Simulation summary

| compound | system | functional | remark | initial-state contribution to the O 1s binding energy shift from the average over O atoms in the defect-free film [eV] | defect-induced initial-state shift in the O 1s binding energy of the same atom [eV] |
|---|---|---|---|---|---|
| amorphous InGaZnO4 of low density (5.24 g/cm³) | O atom (bonded to 1 In and 2 Ga; 2.86 Å from the defect) at an O vacancy holding two H (charge +2; as one H on metal and a hydroxyl; the missing O was bonded to 1 In, 1 Ga and 1 Zn; nearest metals Ga at 1.6 Å, Zn at 2.0 Å, Zn at 3.0 Å, In at 3.0 Å and In at 3.6 Å) | r2SCAN meta-GGA | not checked against measurements; a learned potential made the glass; without the cell's charged background, about 0.2 eV higher per unit of positive charge; with the core hole its sign may differ | 0.14 | 0.07 |